Crystal; Symmetry; Case; Theory; Remark; Result
WMo2Te6; P3m1; -; r²SCAN and r²SCAN+rVV10; -; static relative permittivity 15
c-boron phosphide; -; -; r²SCAN + SOC; -; S_undoped(900 K) -38 uV/K
MgHgSeS; R3m; electrons; r²SCAN + SOC; The undoped crystal's own electrons and holes change the coefficient by 10 μV/K or more up to 10¹⁸ per cm³ at 900 K, and the second set's often at heavier doping and lower temperature too. Those values hang on the gap, and on giving electrons and holes the same relaxation time. r2SCAN usually makes a gap too narrow. HSE06 gives these bands a gap of 1.12 eV; "maximum S²σ/τ at room temperature 1.3 ×10¹⁰ W/(m K² s); maximum S²σ/τ at 600 K 3.6 ×10¹⁰ W/(m K² s); maximum S²σ/τ at 900 K 6.5 ×10¹⁰ W/(m K² s)"
InF2; C2/c; -; r2SCAN; without LO-TO splitting; highest-frequency Γ mode without LO–TO splitting 540 cm⁻¹
Ba3Fe2RhO9; P63mc; absolute temperature 600 K; r²SCAN+U; -; "frequency below which phonons contribute 50% of κL 54 cm⁻¹; frequency below which phonons contribute 90% of κL 211 cm⁻¹"
L12-ordered Mn3Ir; -; absolute temperature 300 K; r2SCAN; These force constants put the top of the spectrum at 283 cm⁻¹, where frozen waves give 303, so the fit is doubtful; "frequency below which phonons contribute 50% of κL 94 cm⁻¹; frequency below which phonons contribute 90% of κL 210 cm⁻¹"
SnO2; Pbcn; at 600 K; r2SCAN; -; "κph 9.1 W/m·K; κL (isotopically pure) 9.3 W/m·K; lattice thermal conductivity at a crystallite size of 100 nm 6.2 W/m·K; thermal diffusivity of the lattice 2.9 mm²/s; heat capacity at constant volume (Cv) 3.16 MJ/(m³ K); heat-capacity-weighted phonon–phonon linewidth in per cent of frequency 1.7"
MoAl5; P6322; -; r2SCAN; -; "vibrational contribution to the free energy at 50 K 49 meV per atom; vibrational contribution to the free energy at 100 K 48 meV per atom; vibrational contribution to the free energy at 200 K 38 meV per atom; vibrational contribution to the free energy at 298 K 19 meV per atom; vibrational contribution to the free energy at 600 K -78 meV per atom; vibrational contribution to the free energy at 1000 K -264 meV per atom"